When ReSbBr in P-6m2 is calculated with r²SCAN, the magnetic moment per atom is 0.5 μB/atom.

When NdCr₄P₂ in P4₂/mnm is calculated with GGA-PBE, the cell parameter a is 7.440 Å and the c lattice constant is 3.713 Å.

When HfWSbP in Imm2 (biaxially strained by +2.4% in the (001) plane, cell otherwise fixed) is calculated with GGA-PBE, the avg. NN distance r_NN is 2.624 Å, the minimum distance from Sb to its nearest neighbors is 2.816 Å and the longest Sb–neighbour distance in the first coordination sphere is 2.941 Å.

We ran GGA-PBE on Ba₆GeN₂Te in P-6m2 ((0001) in-plane biaxial strain of -1%) and found that its E(ε) − E(0) is 1.437 meV atom⁻¹ and its average in-plane normal stress (+ tensile, − compressive) is -0.656 GPa.

When Be₃MgO₄ in Pm is calculated with LDA, the E_form is -2.9 eV atom⁻¹.

When otavite (cadmium carbonate) (biaxially strained by +4.5% in the (0001) plane, cell otherwise fixed) is calculated with GGA-PBEsol, the ε(0) is 12.

When a sheet of Bi4S3Te3 (+0.8% biaxial strain in its plane) is calculated with GGA-PBEsol, the electron affinity χ is 5.2 eV.

We ran PET-MAD-S 1.6 (machine-learned potential) on SnGe in I-4m2 (biaxially strained by +2.4% in the (001) plane, cell otherwise fixed) and found that its E(ε) − E(0) is 10.96 meV atom⁻¹ and its average in-plane normal stress (+ tensile, − compressive) is 2.408 GPa.

We ran r²SCAN on Li₂AgP in P6₃/mmc (P = 4.5 GPa) and found that its cell parameter a is 4.251 Å, its c lattice constant is 7.359 Å, its volumetric mass density is 4.404 g/cm3, its avg. NN distance r_NN is 2.443 Å, its minimum distance from Ag to its nearest neighbors is 2.454 Å and its longest Ag–neighbour distance in the first coordination sphere is 2.750 Å.

When La2FeAlO6 in R-3 is calculated with GGA-PBEsol, the E_form is -2.9 eV atom⁻¹.

When Co₄HfZrSi₄ in Cmmm (uniaxially strained by -1.5% along [010]) is calculated with AM05, the calculated bandgap energy is 0.0 eV.

We ran r²SCAN+rVV10 on TiMo₂ReS₈ in P3m1 and found that its magnetic moment per atom is 0.1 μB/atom.